Computed values

Within transition-state theory on r²SCAN+rVV10, the reaction [C6H4FN]H* + Hf(NMe2)4 → [C6H4FN]Hf(NMe2)3* + HNMe2 (Hf(NMe2)4 = tetrakis(dimethylamido)hafnium) at a full inhibitor layer of FC6H4NH2 (bound by FC6H4NH2 + OH* → C6H5NF* + H2O; 3.3 per nm²), less one molecule per cell, on amorphous HfO2 with 6.7 OH per nm² (1.19 nm² cell, gas at 10 Pa) (remark: not checked against measurements; one patch of a glass that a learned potential made; with estimated vibrations) is found to have a log10 of the prefactor of the reaction from the adsorbed state in s⁻¹ at 250 °C of 9.3 and a log10(k/s⁻¹) from the adsorbed state at 250 °C of 1.3.
Within transition-state theory on rev-vdW-DF2//r²SCAN+rVV10, the reaction [C3H7O]* + MoO2Cl2 → Cl* + [C3H7O]MoO2Cl at a full inhibitor layer of isopropanol (bound by iPrOH → C3H7O* + ½ H2; 5.0 per nm²) on clean (100)-oriented TiN surface (lateral cell area 1.78 nm², under 10 Pa of gas) (remark: not checked against measurements; from a constrained structure, not a true saddle; the products lie above the transition state; the top may be a constrained point on the way into the layer; with estimated vibrations) is found to have a log10 of the reaction probability per surface collision at 400 °C of -11.0.
The reaction O-H* + Ru(EtCp)(dmpd) → O-Ru(dmpd)* + EtCpH (Ru(EtCp)(dmpd) = (2,4-dimethylpentadienyl)(ethylcyclopentadienyl)ruthenium) on methyl-terminated amorphous SiO₂ with residual OH (2.8 Si-CH₃ and 1.4 OH per nm²), a model of SiOCH (lateral cell area 1.45 nm², under 10 Pa of gas) was studied in transition-state theory on ωB97M-V//r²SCAN+rVV10 (remark: r2SCAN+rVV10 missed its lab check on sticking probabilities; one patch of a glass that a learned potential made; the slab may have a lower form), where its log10(k/s⁻¹) from the adsorbed state at 250 °C equals -7.8.